formula & space group & system & theory & remark & result \\
\hline
amorphous HfO2 with 6.7 OH per nm² & - & recoil ejection of Hf from the surface, kick along the outward normal to the Hf atom, which has 7 Hf-O bonds to the surface and lies 4.27 Å below the highest atom, 1.19 nm² cell at 0 K, one trajectory after a recoil of 27.55 eV, the departing fragment being the kicked atoms with any ligands that hung on them, less any that have broken away & r²SCAN molecular dynamics & a learned potential made the glass & normal kinetic energy of the departing fragment at 221.8 fs 3.83 eV; normal kinetic energy of the departing fragment at 248.8 fs 2.38 eV \\
SiH(CH3)3 + HBr → SiBr(CH3)3 + H2 (gas-phase protonolysis) & - & - & PW6B95-D3(BJ)//ωB97X-D3(BJ) & - & ΔrH(298 K) -99.8 kJ mol⁻¹ \\
zincblende GaAs & - & complex of a Zn atom occupying a Ga lattice site and an As monovacancy, total magnetic moment 1 μB for q = +1 and 0 μB for q = 0, metastable configuration at q = 0 & DD-r²SCAN & one charge is never the lowest (negative U); such values missed their lab check & vertical emission energy for recombination of a conduction band electron with the defect in charge state +1 0.50 eV; vertical photoionisation energy for hole release from charge state +1 0.84 eV \\
reaction SiH3N(CH3)2* → N(CH3)2* + SiH3* on Ru/Si-terminated CsCl-type RuSi(110) precovered with 3.1 PF3 per nm² & - & surface cell area 0.97 nm² & optB88-vdW//rev-vdW-DF2 & the same calculation in rev-vdW-DF2 missed its lab check on clean surfaces' barriers; the surface itself rearranges; no saddle was found on the path & peak energy of the proposed reaction pathway with respect to the adsorbed reactant 0.86 eV; Ea,app along the proposed path (gas-phase reactant as reference) -0.62 eV; shift in the gas-referenced energy maximum of the proposed path relative to the clean surface 0.30 eV \\
Rh(MeCp)(chd) adsorbed on Rh(211) precovered with 7.9 NH per nm² & - & 1.78 nm² cell, chd: 1,3-cyclohexadiene & RPBE//rev-vdW-DF2 & the same calculation in rev-vdW-DF2 missed its lab check on clean surfaces & Ead (negative = bound) 0.38 eV \\
reaction C2H2* → 2 CH* on Al-terminated θ-CuAl2(001) precovered with 5.5 N per nm² & - & surface cell area 1.46 nm² & RPBE//rev-vdW-DF2 & not checked against measurements; the surface itself rearranges; the layer rearranges into a higher form than its reference, and a lower one may exist; an adsorbed state may be short-lived & energy change of the surface reaction, each species adsorbed on its own -0.69 eV \\
interstitial H in amorphous In-W oxide (In:W = 5:1) & - & - & HSE06 (relaxed in HSE06) & a learned potential made the glass; the activation energy is too high, to judge by measurements on In-Ga-Zn oxides & sample-to-sample standard deviation of the long-range migration barrier out of the deepest site, charge state +1 0.24 eV \\
a rearranged form of hydroxylated tetragonal SrTiO3(001), SrO-ended, with OH that bridge two Sr and lattice OH, after replacing 1.7 OH per nm² by F & - & 1.21 nm² cell & r²SCAN+rVV10 & - & average Bader charge, before surface modification, on surface Sr atoms that receive 1 added F 1.63 e; mean Bader charge of surface Sr bonded to 1 added F, after modification 1.64 e; average initial length of the Sr–O back bonds left unbroken by the modification, for surface Sr atoms that bond to 1 added F 2.613 Å; avg. Sr-O back bond length, modified surface, intact bonds, surface Sr with 1 added F 2.614 Å \\
4H-SiC & - & complex of a Mg atom occupying a Si lattice site and a Ti atom occupying a Si lattice site, 4H polytype, charge 0, spin 1, on the quasi-cubic site of Si and the quasi-cubic site of Si, about C1 symmetry, nucleus: Ti with 4 C at 1.91 to 2.03 Å, part of the defect, 4.98 Å from the atom with the most spin & DFT-HSE06 & transition-metal guests' couplings missed their lab check; the ground state is unsure; much of the isotropic part may be the PAW potential's error; the orbital term is left out, and may be large & ⁴⁷Ti Fermi contact term a_iso 0.56 MHz \\
aqueous equilibrium [Y(H2O)8]³⁺ + C10H12N2O8⁴⁻ ⇌ [Y(C10H12N2O8)(H2O)2]⁻ + 6 H2O & - & ligand, in any protonation state: ethylenediaminetetraacetate & r²SCAN-D4/SMD//B3LYP-D4 with 12 explicit outer waters & the same calculation in ωB97M-V/SMD missed its lab check; the method's mean absolute error on like measurements is 2.9 log units & log10 K_assoc at T = 25 °C 37.0 \\
the reaction MoH2Cp2* + O* → MoH2(Cp)* + cyclo[CH(O)CHCHCHCH]* on Mo(321) & - & - & harmonic transition-state theory on rev-vdW-DF2 & this method missed its lab check on barriers; the path's real top is probably higher; only an estimate, as no saddle converged & lg(k_rev/s⁻¹) at 300 °C, site-normalised, unit coverages -4.5 \\
tungstenite (WS2) & P63/mmc, hexagonal & C atom occupying a S lattice site, overall spin moment 1 μB when the defect charge is -1, 0 μB when it is -2 & DD-r²SCAN & an unsure charge correction & generalized coordinate change ΔQ, charge states -1/-2 1.42 amu^½ Å; maximum atomic displacement between charge states -1 and -2 0.05 Å \\
α-cristobalite SiO2(101) with 4.9 single silanols per nm² & - & band of the rock of CH3 bonded to N (mixed with the antisymmetric N-C stretch of CH3 bonded to N; torsion of OH bonded to Si; the 2nd highest in wavenumber of 3 such; 8 modes per cell) at the reacting site after the step Zr-O-H* + Hf(NMe2)4 → Zr-O-Hf(NMe2)3* + HNMe2 (earlier: ZrCl4 binds at O-H and loses Cl as HCl, then H2O replaces the grafted group's Cl with OH, releasing HCl (three times)), 1.6 nm² cell & r²SCAN+rVV10 & such values missed their lab check in r2SCAN+rVV10; the product may have lower forms & min. harmonic freq. in the band 1082 cm-1; upper end of the band's harmonic frequency range 1176 cm-1 \\
hexagonal La2O3 & P-3m1 & N on O's site next to Si on La's site, charge +1, spin 1/2, on the O site with 6 La at a mean 2.73 Å, about Cs symmetry, nucleus: La with 6 O at 2.35 to 2.88 Å and 1 N at 2.75 Å, 2.75 Å from the atom with the most spin, mean of 2 alike & PBEsol on HSE06 geometries & this charge is never the stable one; the isotropic part lacks core polarization & isotropic part of the ¹³⁹La hyperfine tensor -13.3 MHz; anisotropic ¹³⁹La hyperfine coupling constant b (A∥ = a + 2b) -1.34 MHz \\
the reaction CH* → C* + H* on Si-terminated HfSi(210) (axes b < c < a) & - & - & r²SCAN+rVV10//rev-vdW-DF2 & not checked against measurements; the surface itself rearranges & energy change of the surface reaction, each species adsorbed on its own 0.95 eV \\
O vacancy in the vicinity of the a-SiO2/a-Y2O3 interface & - & interface 1, depth 4.3 Å into a-SiO2, 2 silicon neighbors & HISS & one site in one model; not converged with the cell's size; the same calculation in HSE06 missed its lab check & spacing of the (q/q−1) and (q+1/q) charge transition levels, U_eff = ε(q/q−1) − ε(q+1/q), at q = +1 -2.24 eV \\